| Formula | Theory | Remark | Result |
|---|---|---|---|
| Fm-3m NdSb(100) on P4/nmm BaHI(001) | r2SCAN+rVV10 | this method failed a lab check: work of separation | work of separation 0.60 J/m² |
| Ir(001) on RuO2(101) (rutile structure) | r2SCAN+rVV10 | - | work of separation 3.15 J/m²; work of adhesion (at most twice the metal's surface energy) 3.15 J/m²; contact angle 97 degrees; spacing 1.58 Å |
| Ni3S2(10-11)/tetragonal MoO2(100) interface | r2SCAN+rVV10 | - | work of separation 0.64 J/m²; shortest distance across 1.93 Å; contact potential -1.52 eV |
| GdGaO3(110)/Cs2O(0001) interface | r2SCAN+rVV10 | - | work of separation 0.70 J/m²; shortest distance across 2.03 Å; interface dipole 1.80 eV |